cubic Cu3Pt (Pm-3m), -1.5% [110] uniaxial strain
functional: r2SCAN meta-GGA
density of states within about 0.2 eV of the Fermi level: 0.426 states/eV per atom
energy relative to the unstrained cell: 1.580 meV/atom
uniaxial stress, positive in tension: -2.815 GPa

hexagonal PdCuMg4Ge2 (P-6m2)
functional: PET-OMat-S (machine-learned potential)
volume: 18 Å³ per atom

cubic SnNiRe (P-43m), at 5 gigapascals
functional: r2SCAN meta-GGA
remark: doubtful
reflectance at 589 nm: 55.43 %
refractive index at 589 nm: 4.117
extinction coefficient at 589 nm: 3.281
refractive index at 193 nm: 1.424
extinction coefficient at 193 nm: 2.590

TiMoNiAl5 (Pmm2)
functional: DFT (PBEsol)
formation energy: -0.4 eV per atom

Cs2Li2RhO4 (Immm), +3% biaxial strain in the (001) plane, other dimensions held
functional: HSE06 hybrid DFT
magnetic moment: 0.1 μB per atom

hexagonal In3AuPt2La3 (P-62m)
functional: HSEsol
calculated band gap: 0.0 eV

hexagonal InCu3AuNi (P-6m2)
functional: DFT-LDA
density of states within about 0.2 eV of the Fermi level: 0.395 states/eV per atom

MgV2O2F8 (C2/m), -2% biaxial strain in the (001) plane
functional: DFT-LDA
calculated band gap: 3.4 eV

orthorhombic Al3N2As (Cmc21), under biaxial strain of +0.75% in the (001) plane
functional: r2SCAN meta-GGA
volume: 14 Å³ per atom

MnCrSi2 (P21)
functional: PET-OMat-S (machine-learned potential)
volume: 12 Å³ per atom

orthorhombic VMnO4 (Cmmm)
functional: r2SCAN meta-GGA
density: 4.922 g/cm³
mean distance to the nearest neighbour: 1.903 Å
lattice constant a: 6.277 Å
lattice constant b: 6.326 Å
lattice constant c: 2.886 Å
mean distance from the Mn site to its 6 nearest neighbours: 1.907 Å

tetragonal Ag2SrS2 (I41/amd), +1.5% [100] uniaxial strain
functional: SevenNet-0 (machine-learned potential)
volume: 25 Å³ per atom